Calculations on a single Cu adatom on Cu(100) with 25% of the surface-layer atoms replaced by Ta with r2SCAN+rVV10 (remark: this method missed its lab check on metal adatoms; the adatom is partly embedded, or the surface buckles under it; the added element's arrangement is assumed) yield an atomic adsorption energy with respect to the isolated atom (negative means binding) of -4.394 eV.

With LAK on r2SCAN geometries, we obtain for an O atom (bonded to 4 In; 2.90 Å from the defect) at interstitial H (charge -1; as H on metal; nearest metals Ga at 1.5 Å, In at 2.3 Å, In at 2.5 Å, In at 3.3 Å and Ga at 3.4 Å) in amorphous oxide of In and Ga in the atomic ratio 3:1 (remark: such values missed their lab check; a learned potential made the glass; usually not the lowest form at this charge; includes a lasting rearrangement of the glass) a nuclear quadrupole coupling constant C_Q of ¹⁷O of 1.96 MHz.

Calculations on the dissociation of adsorbed Al(CH₃CH(CH₂)CH₃)2(Cp) into adsorbed Al(CH₃CH(CH₂)CH₃)2 and adsorbed Cp on Al/Rh-terminated RhAl(110) with rev-vdW-DF2 (remark: this method missed its lab check; no saddle was found on the path) yield an activation energy along the proposed path, from the adsorbed reactant of 0.00 eV and a barrier along the proposed path, relative to the gas-phase reactant of -2.57 eV.

Calculations on the formation of 2 OH* from H₂O* and O* on the Co(0001) facet with optB88-vdW//rev-vdW-DF2 (remark: not checked against measurements) yield a ΔE of reaction with adsorbates at infinite separation of -0.37 eV.

With RPBE//r2SCAN+rVV10, we obtain for the etch step (*O)2SiF2 + CHF3(g) → (*O)SiF3 + *OCHF2 (CHF3 breaking the Si-O back bond) on α-quartz SiO₂(0001) surface with 9.7 geminal OH groups per nm² (1.44 nm² cell) (remark: not checked against measurements) an initial-state adsorption energy Ead (negative for binding) of 0.02 eV, a product energy minus the sum of the isolated reactant energies of 2.85 eV and a reaction energy ΔE at the best site identified (product minus isolated reactants) of 2.12 eV.

With RPBE at r2SCAN's lattice, we obtain for the gold-boron pair (Au_Si–B_Si) in Si (charge 0, Cs but nearly C3v symmetry, local vibrational mode: the 2nd highest of 2) (remark: the ground state's spin is unsure; another spin is lower in r2SCAN) a harmonic mode frequency ω (64-site supercell, Brillouin zone sampled at one point) of 640 cm-1.

Calculations on the reactant complex of the gas-phase addition WOCl4 + H2O → W(OH)2Cl4 (singlet) with PBE0-D3(BJ)//ωB97X-D3(BJ) (remark: not checked against measurements) yield an enthalpy change from the free reactants at 298 K of -56.8 kJ mol⁻¹.

Calculations on a titanium interstitial in β-Si₃N₄ (charge +1, spin 3/2, about S6 symmetry, nucleus: N with 3 Si at 1.73 to 1.74 Å, 3.28 Å from the atom with the most spin, mean of 6 alike) with HSE06 hybrid DFT yield a ¹⁴N Fermi contact hyperfine constant of 1.73 MHz, a dipolar hyperfine coupling T of ¹⁴N (A∥ = A_iso + 2T) of 0.33 MHz, an e²Qq/h (¹⁴N) of -2.32 MHz, an asymmetry parameter of the electric-field-gradient (EFG) tensor of 0.11, a N↑ − N↓ in the atom's Voronoi cell of 0.027 electrons and a local s-channel spin population (PAW-sphere projection) of 0.002 electrons.

With PBE0-D3(BJ), we obtain for the gas-phase reaction NbCl4(NCO) → NbCl4 + NCO (remark: not checked against measurements) a bond dissociation energy at 298 K (as an enthalpy) of 306.6 kJ mol⁻¹ and an entropy of reaction, ΔS_rxn (T = 298 K, P = 1 bar) of 177 J/(mol K).

Calculations on an O atom (neighbours Ga at 1.91 Å (which has 4 O), Zn at 1.98 Å (4 O), Zn at 2.11 Å (4 O), In at 2.45 Å (6 O), Zn at 2.45 Å (4 O)) in amorphous multicomponent oxide with In, Ga and Zn cations in a mole ratio of 1:1:2 (defect-free, quenched sample 3, rearranged to a lower form, 1 eV broadening, energy scale calibrated to ZnO's measured peak) with r2SCAN with half a core hole (remark: not checked against measurements; a learned potential made the glass) yield an O K-edge absorption intensity at the top of peak 1 of 4 (as a cross section) of 1.04 Mb, an O K-edge absorption cross section at the 2nd of 4 peaks of 1.07 Mb, an O K-edge XANES intensity at the top of peak 3 of 4 (as a cross section) of 1.06 Mb and a photoabsorption cross-section σ at O K-edge peak 4 of 4 of 0.39 Mb.

With rev-vdW-DF2, we obtain for Mo(NH)F₃ adsorbed on the Mo/N-terminated (001) surface of β-Mo₂N a nearest-neighbor distance from adsorbate Mo to surface Mo of 2.77 angstrom, a nearest-neighbour F_ads–Mo_surf distance of 2.11 angstrom, a nearest-neighbour N_ads–Mo_surf distance of 2.04 angstrom, a maximum Mo-F bond length within the adsorbate of 2.06 angstrom, a d_Mo–N of the adsorbed species of 1.86 angstrom and a d_N–H of the adsorbed species of 1.02 angstrom.

Calculations on TiCl₄ on a clean Ge(111) slab with a (2×2) adatom–rest-atom structure (coverage 0.60 per nm², intact) with HSE06-D3//r2SCAN+rVV10 (remark: the same calculation in r2SCAN+rVV10 missed its lab check; at best metastable, as a reacted form is lower in r2SCAN+rVV10) yield an Ead (negative values indicate attraction to the surface) of -1.09 eV.

Calculations on an O atom (bonded to 1 In, 1 Ga and 1 Zn; 3.24 Å from the defect) at an O vacancy (charge +2; the missing O was bonded to 2 In and 1 Ga; nearest metals In at 2.5 Å, Ga at 3.0 Å, In at 3.0 Å, Zn at 3.1 Å and In at 3.3 Å) in amorphous InGaZnO4 of low density (5.53 g/cm³) with r2SCAN meta-GGA (remark: not checked against measurements; a learned potential made the glass; without the cell's charged background, about 0.2 eV higher per unit of positive charge; with the core hole its sign may differ) yield an O 1s binding energy shift without final-state effects, relative to the O average in the defect-free film of -0.26 eV and an initial-state chemical shift of the O 1s XPS binding energy from the same atom's defect-free value of 0.07 eV.

Calculations on the reaction NH3* + F* → NH2* + HF* on Ru(0001) precovered with 5.9 N per nm² (1.02 nm² cell) with harmonic transition-state theory on r2SCAN+rVV10//rev-vdW-DF2 (remark: the same calculation in rev-vdW-DF2 missed its lab check on clean surfaces' barriers) yield a common logarithm of the rate constant of the forward reaction in s⁻¹ per site, at 200 °C and unit coverages of -0.4, a common logarithm of the rate constant of the forward reaction in s⁻¹ per site, at 300 °C and unit coverages of 1.9, a common logarithm of the rate constant of the forward reaction in s⁻¹ per site, at 400 °C and unit coverages of 3.5 and a log10 of the reverse rate constant in s⁻¹ at 300 °C, per site at unit coverages of 7.8.

With r2SCAN on HSE06 geometries, we obtain for an arsenic–gallium divacancy (V_As–V_Ga) in GaAs (charge -1, spin 1/2, about Cs symmetry, nucleus: Ga with 4 As at 2.46 Å, 4.03 Å from the atom with the most spin, mean of 2 alike) (remark: this charge is never the stable one; the isotropic part lacks core polarization; in a test radical the isotropic part was over 25% off the all-electron value) an A_iso(⁶⁹Ga) of 76.1 MHz and a ⁶⁹Ga anisotropic hyperfine parameter b (A∥ = a + 2b) of 4.90 MHz.

Calculations on anatase TiO₂ co-doped with 2 Sc and 2 Ta on Ti sites per 8 formula units (lowest arrangement found, stress-free, space group P-1) with DD-PBE0 on r2SCAN+rVV10 geometries (remark: not checked against measurements) yield a theoretical band-gap energy of 3.86 eV.

Calculations on polar orthorhombic (Pca21) ZrO2 with Sr on 6.25% of the cation sites and Mo on 6.25% of the cation sites (stress-free, one quasi-random Zr28Sr2Mo2O64 cell, single domain, axis 1 the long one and 3 along the polarization as counted from fluorite) with r2SCAN+rVV10 (remark: not checked against measurements; uncertain, as one strain is very soft) yield a d31 of -9.1 pm/V, a d32 of -3.7 pm/V, a d15 of -4.8 pm/V and a d24 of 12.1 pm/V.

Calculations on an O atom (bonded to 3 In and 1 Zn at 1.94 to 2.19 Å) in amorphous oxide of In and Zn in the atomic ratio 1:1 (defect-free, quenched sample 3) with LAK on r2SCAN geometries (remark: such values missed their lab check; a learned potential made the glass) yield a nuclear quadrupole coupling constant C_Q of ¹⁷O of 2.13 MHz.

Calculations on imidazole adsorbed on amorphous Al2O3 with 7.2 OH per nm² (1.11 nm² cell) with transition-state theory on optB88-vdW//r2SCAN+rVV10 (remark: not checked against measurements; one patch of a glass that a learned potential made; the slab has a lower form) yield an Ea(molecular desorption, 250 °C) in the Arrhenius rate law of 1.45 eV, a log10(k_des/s⁻¹) for molecular desorption at 150 °C of 0.0, a log10(k_des/s⁻¹) for molecular desorption at 250 °C of 3.3, a log10(k_des/s⁻¹) for molecular desorption at 350 °C of 5.5 and a log10(k_des/s⁻¹) for molecular desorption at 450 °C of 7.1.

Calculations on GdScO₃ perovskite ((001) film at -3% biaxial strain, space group P21/m, pseudocubic axes a ≤ b, single domain at 0 K and fixed strain) with r2SCAN+rVV10 with PBEsol's Born charges and ε∞ (remark: not checked against measurements) yield a secant permittivity along the film normal between ±1 MV/cm of 29.2, an electric-field-induced polarisation normal to the film plane at 1 MV/cm of 2.50 μC cm⁻² and an out-of-plane energy storage density at 1 MV/cm of 1.24 J/cm³.

Calculations on a vanadium dopant on a beryllium site in bromellite (BeO) (with the pure elements as reservoirs) with HSE06 hybrid DFT (remark: a hybrid suits this metal reservoir poorly; not checked against measurements) yield a formation energy (EF = Eg/2) of 3.39 eV, a stable charge state q at midgap EF of 1 e, an E_form at the VBM (q = +3) of -3.83 eV, an E_form at the VBM (q = +2) of -3.31 eV, an E_form at the VBM (q = +1) of -1.40 eV and an E_form at the VBM (q = 0) of 3.84 eV.

With B2GP-PLYP-D3(BJ)//ωB97X-D3(BJ), we obtain for the gas-phase dissociative ionization e⁻ + Se(OH)(OMe) → Se(OH) + OCH3⁺ (rearranged) + 2 e⁻ (remark: not checked against measurements) a thermodynamic energy threshold E_thr at 0 K of 9.58 eV.

Calculations on the reaction cyclo[C(CHC)CHCHCHCH]* → CHCHCHC(CH)CHC* on Rh(111) precovered with 4.0 CO per nm² (1.01 nm² cell) with RPBE//rev-vdW-DF2 yield an activation energy from the adsorbed reactant of 1.26 eV, a reverse activation barrier from the adsorbed product of 0.48 eV and a ΔETS relative to the clean surface (gas-phase reference for both) of 0.02 eV.

With B2GP-PLYP-D3(BJ)//ωB97X-D3(BJ), we obtain for gaseous RuMe2 (name: dimethylruthenium) (remark: not checked against measurements; a ground state's spin is unsure) an electron affinity E(optimized neutral) − E(optimized anion) of 0.97 eV and a VDE of the anion of 1.72 eV.